DFT results

Crystal	System	Theory	Remark	Bond dissociation energy D_0 [eV]
gas-phase dissociation PMe → P + CH3	-	ωB97M-V//ωB97X-D3(BJ)	not checked against measurements	2.79
gas-phase dissociation tBuNH2 → NHtBu + H	parent molecule: tert-butylamine	CCSD(T)//ωB97X-D3(BJ)	not checked against measurements	4.27
reaction SiH2FBr(g) → SiH2Br(g) + F(g)	-	PBE0-D3(BJ)//ωB97X-D3(BJ)	not checked against measurements	6.25
reaction GeH3(SiH3)(g) → GeH2(SiH3)(g) + H(g)	-	B2GP-PLYP-D3(BJ)//ωB97X-D3(BJ)	not checked against measurements	3.40
reaction GeHI(g) → GeH(g) + I(g)	-	ωB97M-V//ωB97X-D3(BJ)	not checked against measurements	2.70
the gas-phase dissociation Pt(CO)4 → Pt(CO)3 + CO	-	B2GP-PLYP-D3(BJ)//ωB97X-D3(BJ)	not checked against measurements	0.74
reaction TiHF3(g) → TiF3(g) + H(g)	-	CCSD(T)//ωB97X-D3(BJ)	not checked against measurements	2.41
gas-phase dissociation AlH(SMe) → AlH + SMe	-	B2GP-PLYP-D3(BJ)//ωB97X-D3(BJ)	not checked against measurements	2.42
gas-phase dissociation GeEt3 → GeEt2 + C2H5	-	CCSD(T)//ωB97X-D3(BJ)	not checked against measurements	1.97
reaction RuCl2Br(g) → RuCl2(g) + Br(g)	-	CCSD(T)//ωB97X-D3(BJ)	not checked against measurements	1.88
reaction RuI2(CO)4(g) → RuI(CO)4(g) + I(g)	-	ωB97M-V//ωB97X-D3(BJ)	not checked against measurements	2.16
gas-phase dissociation IMe → C5H7N2 (SMILES [CH2]n1[c-][n+](C)cc1) + H	parent molecule: 1,3-dimethylimidazol-2-ylidene	ωB97M-V//ωB97X-D3(BJ)	not checked against measurements	4.04
the gas-phase dissociation WF3Cl2 → WF2Cl2 + F	-	CCSD(T)//ωB97X-D3(BJ)	not checked against measurements	4.80
gas-phase dissociation GaMe(PH3) → Ga(PH3) + CH3	-	PBE0-D3(BJ)//ωB97X-D3(BJ)	not checked against measurements	2.43
the gas-phase dissociation MgCpBr → MgBr + Cp	-	CCSD(T)//ωB97X-D3(BJ)	not checked against measurements	3.66
the gas-phase dissociation SF4 → SF3 + F	-	PBE0-D3(BJ)//ωB97X-D3(BJ)	not checked against measurements	3.88
the gas-phase dissociation BH2(CF3) → BH(CF3) + H	-	B2GP-PLYP-D3(BJ)//ωB97X-D3(BJ)	not checked against measurements	4.49
the gas-phase dissociation SiH2(SiMe3) → SiH(SiMe3) + H	-	ωB97M-V//ωB97X-D3(BJ)	not checked against measurements	3.02
reaction SbH2Br(g) → SbH2(g) + Br(g)	-	PBE0-D3(BJ)//ωB97X-D3(BJ)	not checked against measurements	2.72
gas-phase WO(OH)2 fragmentation yielding WO(OH) and OH	-	B2GP-PLYP-D3(BJ)//ωB97X-D3(BJ)	not checked against measurements	5.41
gas-phase dissociation SiH3(NEt2) → SiH3 + NEt2	-	CCSD(T)//ωB97X-D3(BJ)	not checked against measurements	3.79
gas-phase InF(OH)2 fragmentation yielding InF(OH) and OH	-	CCSD(T)//ωB97X-D3(BJ)	not checked against measurements	3.56
reaction COF2(g) → CF2(g) + O(g)	-	PBE0-D3(BJ)//ωB97X-D3(BJ)	not checked against measurements	6.90
gas-phase dissociation Mo(OMe) → Mo + OCH3	-	B2GP-PLYP-D3(BJ)//ωB97X-D3(BJ)	not checked against measurements	3.14